{"formula": "WCo₁₂ intermetallic", "sg": "Im-3, No. 204", "xc": "optB88-vdW", "average DOS within approximately ±0.4 eV of the Fermi level [states/eV per atom]": 1.368, "spin polarisation in the vicinity of the Fermi level [%]": -37.17, "largest local magnetic moment (spin contribution) [μ_B]": 1.299}
{"formula": "LiAlSnPbO₆", "sg": "R3, No. 146", "xc": "HSE06 hybrid DFT", "theoretical band-gap energy [eV]": 2.80}
{"formula": "CoFe8Ni3", "sg": "P2/m", "xc": "DFT (PBEsol)", "theoretical band-gap energy [eV]": 0.00}
{"formula": "rocksalt GaAs", "sg": "Fm-3m, No. 225", "experiment": "GaAs (F-43m): transverse speed of sound 3.35 km/s (single crystal, 300 K, piezoelectrically active shear mode); GaAs (cubic, F-43m): longitudinal speed of sound 5.2 km/s; GaAs (zincblende, F-43m): Debye temperature 344 K (300 K)", "xc": "PET-MAD-S 1.6 (machine-learned potential)", "longitudinal acoustic velocity (polycrystalline average) [km/s]": 4.502, "polycrystalline transverse sound velocity [km/s]": 2.358, "Debye temperature from elastic constants [K]": 294.9}
{"formula": "LuBiC₃N₆", "sg": "R3, No. 146", "xc": "r2SCAN meta-GGA", "electron effective mass m* [m₀]": 1.16}
{"formula": "KNaTa2O6", "sg": "Amm2", "case": "+3% biaxial strain in the (100) plane, other dimensions held", "xc": "SevenNet-0 (machine-learned potential)", "strain energy Es [meV/atom]": 19.37, "average in-plane stress (tensile positive) [GPa]": 7.067}
{"formula": "In₂BiS (indium bismuth sulfide)", "sg": "R-3m, No. 166", "xc": "DFT (PBEsol)", "enthalpy of formation [eV atom⁻¹]": -0.15}
{"formula": "SnSi3S8", "sg": "C2", "xc": "N12", "volume per atom [Å³/atom]": 23.6}
{"formula": "Ga₄Al₃N₇ (gallium aluminum nitride)", "sg": "R3m, No. 160", "xc": "r2SCAN meta-GGA", "volume per atom [Å³/atom]": 8.9}
{"formula": "Mn₂CuGe (manganese copper germanide)", "sg": "P4/mmm, No. 123", "case": "↑↑↓↓", "xc": "r2SCAN meta-GGA", "net spin moment [Bohr magnetons per atom]": 0.00}
{"formula": "C₆H₁₇PN₂O₅", "sg": "P-1, No. 2", "xc": "r2SCAN+D3(BJ)", "enthalpy of formation [eV atom⁻¹]": -0.62}
{"formula": "LaMgBi2", "sg": "I4/mmm", "xc": "r2SCAN meta-GGA", "remark": "doubtful", "average DOS within approximately ±0.2 eV of the Fermi level [states/eV per atom]": 0.430}
{"formula": "ZnO2", "sg": "Pa-3", "case": "+1% uniaxial strain along [110]", "xc": "HSE06 hybrid DFT", "theoretical smallest valence-to-conduction band gap at the same k-point [eV]": 4.508, "median energy of optical transitions [eV]": 11.91}
{"formula": "La₂PbI₂ (lanthanum lead iodide)", "sg": "R-3m, No. 166", "case": "biaxial ε∥ = -0.5%, (001) plane", "xc": "HSE06+D3", "theoretical band-gap energy [eV]": 0.60}
{"formula": "K2CdCl4", "sg": "C2/m", "xc": "r2SCAN meta-GGA", "volume per atom [Å³/atom]": 27.1}
{"formula": "C₁₃H₁₇F₂N₅O₂Pt", "sg": "P-1, No. 2", "xc": "rVV10", "remark": "without LO-TO splitting", "ω_max(Γ) [1/cm]": 3216}